First-principles data

We ran DD-PBE0 on HSE06 geometries on Ni_Ti in antiferrodistortive strontium titanium oxide (charge -1, spin 1/2, about C1 symmetry, nucleus: Ti with 6 O at 1.89 to 2.04 Å, 3.89 Å from the atom with the most spin) (remark: some of the distortion may be the host's own) and found that its atomic spin population (Voronoi partitioning) is 0.002 electrons.
When Cd on Ni's site in NiSi in Pnma is calculated with r2SCAN meta-GGA, the partial charge on cadmium from Bader analysis is 0.05 e, the μ(Cd) is 0 Bohr magnetons, the relaxation volume ΔV_rel is 13.3 Å3, the minimum Cd-Si distance is 2.48 Å and the minimum Cd-Ni distance is 2.64 Å.